Calculated properties

ordered ScPt2In0.5Al0.5 [P-3m1] was studied in DFT-r2SCAN, where its real part ε1 of the complex permittivity for 633 nm light equals 0.18 and its ε2 at 633 nm equals 14.
Rh4PtB2 [Ima2] was studied in DFT-r2SCAN, where its real part ε1 of the complex permittivity for 633 nm light equals -12 and its ε2 at 633 nm equals 22.
Within DFT-r2SCAN, ScZr5N4 [C2/m] is found to have a real part ε1 of the complex permittivity for 633 nm light of 0.62 and an ε2 at 633 nm of 17.
Within DFT-r2SCAN, SnNb6S8 [P-3] is found to have a real part ε1 of the complex permittivity for 633 nm light of 8.4 and an ε2 at 633 nm of 17.